First-principles data

Crystal, Method, Remark, Result
Ni atom adsorbed on the surface of a freestanding 1T-HfS2 monolayer, dielectric-dependent range-separated hybrid r²SCAN, such values missed their lab check, transition level above valence band (+2/+1) 0.60 eV; transition level below conduction band (+2/+1) 2.46 eV; transition level relative to the vacuum level (+2/+1) -6.90 eV; transition level above valence band (+1/0) 1.48 eV; transition level below conduction band (+1/0) 1.58 eV; transition level relative to the vacuum level (+1/0) -6.02 eV
Zr on Mo's site beside a vacancy of Te in free-standing monolayer 2H-MoTe2, HSE06 hybrid DFT, such values missed their lab check, transition level above valence band (+1/0) 0.16 eV; transition level below conduction band (+1/0) 1.41 eV; transition level relative to the vacuum level (+1/0) -5.05 eV; transition level above valence band (0/-1) 0.59 eV; transition level below conduction band (0/-1) 0.98 eV; transition level relative to the vacuum level (0/-1) -4.63 eV